[Ga(NH₂OH)(OH)(H₂O)₄]²⁺ in aqueous solution, octahedral, singlet, ligand bound by 1 O on N, protonated at amine N; ligand, in any protonation state: hydroxylamine / B3LYP-D4/C-PCM with no outer waters / bond length from Ga to the ligand's O on N: 1.953 Å / Ga–OH bond length: 1.874 Å / minimum Ga–O(H2O) bond distance: 2.047 Å / Ga–H2O bond length (max): 2.068 Å